Computed values

cyclo[C(C(CH)(CH3))CHCHC(CH2)CHCH] adsorbed on Ru(0001) by r²SCAN+rVV10//rev-vdW-DF2 (remark: the same calculation in rev-vdW-DF2 missed its lab check) → formation energy relative to CH<sub>4</sub>(g) and H<sub>2</sub>(g) 7.68 eV
SiH<sub>2</sub>N(CH<sub>3</sub>)<sub>2</sub> adsorbed on the Mo(111) surface by optB88-vdW//rev-vdW-DF2 (remark: the same calculation in rev-vdW-DF2 missed its lab check) → formation energy with CH<sub>4</sub>(g), NH<sub>3</sub>(g), SiH<sub>4</sub>(g) and H<sub>2</sub>(g) as reference species -1.51 eV
one F atom replacing one O atom in a-InGaZnO<sub>4</sub> cooled at a rate of 3 K ps⁻¹, original O coordination: 1 Zn at 1.96 Å, 1 Ga at 2.02 Å, 2 In at 2.19 and 2.26 Å, electron chemical potential at the CBM, referred to half a molecule each of F<sub>2</sub> and O<sub>2</sub> by HSE06 (remark: a learned potential made the glass; not checked against measurements; one site in one model; in a larger cell the conduction band may take its electrons) → ΔE<sub>f</sub> (charge -1) 0.52 eV